Simulation summary

RPBE-D3//r2SCAN+rVV10 run on hydroxylated monoclinic ZrO2(-111) (4.5 bridging OH per nm²) with adsorbed HfF4, coverage 0.75 per nm², intact (remark: not checked against measurements; a bond of the surface opens) finished: adsorption energy (negative if bound) = -2.67 eV
r2SCAN+rVV10 run on Mo(CO)6 adsorbed on bare bixbyite-structured Y2O3(111), coverage 0.52 per nm², intact (remark: not checked against measurements) finished: adsorption energy (negative if bound) = -2.09 eV
rev-vdW-DF2//r2SCAN+rVV10 run on H2S adsorbed on fluorinated bixbyite In2O3(111), with 3.4 bridging F per nm², coverage 0.56 per nm², intact (remark: not checked against measurements; at best metastable, as a reacted form is lower in r2SCAN+rVV10) finished: adsorption energy (negative if bound) = -0.77 eV
rev-vdW-DF2 run on Ni(111) with adsorbed CO (remark: this method missed its lab check) finished: adsorption energy E_ads (negative = bound) = -2.01 eV, energy of formation from CH4(g), H2O(g) and H2(g) = 0.75 eV
rev-vdW-DF2//r2SCAN+rVV10 run on atomic Cl adsorbed on α-cristobalite SiO2(101) with 4.9 OCH3 per nm², coverage 0.61 per nm² (remark: not checked against measurements; at best metastable, as a reacted form is lower in r2SCAN+rVV10) finished: adsorption energy (negative if bound) = -0.73 eV, adsorption energy relative to ½ Cl2 = 0.69 eV
optB88-vdW//rev-vdW-DF2 run on CH3CH(CH3)CH3* on Al-terminated Al3Ta(110) (remark: the same calculation in rev-vdW-DF2 missed its lab check) finished: adsorption energy E_ads (negative = bound) = -0.44 eV, energy of formation from CH4(g) and H2(g) = 1.46 eV
vdW-DF2 run on SiCl2/(2×2)-O/Ru(0001) with a quarter monolayer of hcp-site O, coverage 0.99 per nm², intact (remark: not checked against measurements; a bond of the surface opens) finished: adsorption energy (negative if bound) = -2.29 eV
vdW-DF2 run on benzotriazole adsorbed on bare θ-TaN(0001), ending in Ta, coverage 1.12 per nm², intact (remark: the same calculation in r2SCAN+rVV10 missed its lab check; the surface is metastable, as it has a lower form) finished: adsorption energy (negative if bound) = -2.65 eV
r2SCAN+rVV10 run on H2O adsorbed on chlorinated monoclinic HfO2(-111), with 2.3 terminal Cl and 6.9 bridging Cl per nm², coverage 0.76 per nm², intact (remark: not checked against measurements) finished: adsorption energy (negative if bound) = -0.39 eV
ωB97M-V//r2SCAN+rVV10 run on Cr(acac)3 on hydroxyl-terminated α-Al2O3(0001) with 15.3 nm⁻² bridging OH, coverage 0.73 per nm², intact (remark: not checked against measurements) finished: adsorption energy (negative if bound) = -1.13 eV
rev-vdW-DF2 run on AlClI2/RhAl(110) with mixed Al/Rh termination (remark: this method missed its lab check; a pose with a barely broken bond is lower; some starts fell apart, so it may be short-lived) finished: adsorption energy E_ads (negative = bound) = -2.57 eV, ΔE_form (ref. Al(s), HCl(g), HI(g), H2(g)) = -5.37 eV
RPBE-D3//r2SCAN+rVV10 run on EtOH adsorbed on bare GaN(10-10), coverage 1.01 per nm², intact (remark: not checked against measurements; at best metastable, as a reacted form is lower in r2SCAN+rVV10) finished: adsorption energy (negative if bound) = -1.48 eV
rev-vdW-DF2 run on Al(iPr-amd)(CH3)2 on the Al/Ni-terminated NiAl(110) surface, iPr-amd: N,N'-diisopropylacetamidinate (remark: this method missed its lab check) finished: adsorption energy E_ads (negative = bound) = -0.82 eV, ΔE_form (ref. Al(s), CH4(g), NH3(g), H2(g)) = 5.86 eV
RPBE//rev-vdW-DF2 run on C2H2/Ti5Si3(0001) with mixed Si/Ti termination (remark: the same calculation in rev-vdW-DF2 missed its lab check; its magnetic state may differ from rev-vdW-DF2's; the program warned about an electronic state) finished: adsorption energy E_ads (negative = bound) = -3.49 eV, energy of formation from CH4(g) and H2(g) = 1.04 eV
r2SCAN+rVV10 run on CHF3 adsorbed on clean Si(100)-(2×2), primitive cell, buckled dimers, coverage 0.85 per nm², intact (remark: this method missed its lab check) finished: adsorption energy (negative if bound) = -0.27 eV
HSE06-D3//r2SCAN+rVV10 run on GeH4 adsorbed on a freestanding MoS2 monolayer with one S vacancy per 16 top-layer S sites, coverage 0.72 per nm², intact (remark: not checked against measurements) finished: adsorption energy (negative if bound) = -0.37 eV
ωB97M-V//r2SCAN+rVV10 run on trifluoroacetylacetone (enol) adsorbed on bare Ge(100), with buckled dimers (p(2×2)), coverage 0.78 per nm², intact (remark: the same calculation in r2SCAN+rVV10 missed its lab check) finished: adsorption energy (negative if bound) = -1.98 eV
rev-vdW-DF2//r2SCAN+rVV10 run on Ti(OiPr)4 adsorbed on 4H-SiC(0001), with one OH on each top Si atom, coverage 0.56 per nm², intact (remark: not checked against measurements; an idealized termination) finished: adsorption energy (negative if bound) = -0.99 eV
r2SCAN+rVV10//rev-vdW-DF2 run on adsorbed atomic Cl on Co/Si-terminated, (100)-oriented CoSi predosed with Si to a coverage of 15.4 × 10¹⁴ adatoms/cm², 1.17 nm² cell (remark: the same calculation in rev-vdW-DF2 missed its lab check on clean surfaces; the surface itself rearranges; the layer rearranges into a higher form than its reference, and a lower one may exist; the slab's lower magnetic state isn't used) finished: adsorption energy E_ads (negative = bound) = -3.70 eV, coverage-induced change in adsorption energy from the clean surface (positive if weaker) = -0.16 eV
rev-vdW-DF2 run on Mo(C6H6)(CO)3 adsorbed on O-precovered Mo(110) with 11.4 O atoms per nm², 1.75 nm² cell (remark: this method missed its lab check on clean surfaces; the layer rearranges into a higher form than its reference, and a lower one may exist; the layer has a lower arrangement that the search missed) finished: adsorption energy E_ads (negative = bound) = -1.95 eV
rev-vdW-DF2 run on Cu(111) with adsorbed BH3 (remark: this method missed its lab check) finished: adsorption energy E_ads (negative = bound) = -1.43 eV
r2SCAN+rVV10 run on Mo(NMe2)4 adsorbed on hydroxylated anatase TiO2(001), with 4.7 terminal OH per nm², coverage 0.78 per nm², intact (remark: not checked against measurements; the gap nearly closes, so it's sensitive to the cell and method; the real surface's reconstruction is left out) finished: adsorption energy (negative if bound) = -1.44 eV
optB88-vdW//rev-vdW-DF2 run on Al(C2H5)F2 adsorbed on Al/Co-terminated CoAl(110) (remark: the same calculation in rev-vdW-DF2 missed its lab check) finished: adsorption energy E_ads (negative = bound) = -1.85 eV, ΔE_form (ref. Al(s), CH4(g), HF(g), H2(g)) = -3.40 eV
rev-vdW-DF2//r2SCAN+rVV10 run on SF4 adsorbate on NH2/NH-terminated β-Si3N4(0001) (6.0 NH2 nm⁻², 6.0 NH nm⁻²), coverage 0.67 per nm², intact (remark: not checked against measurements) finished: adsorption energy (negative if bound) = -0.63 eV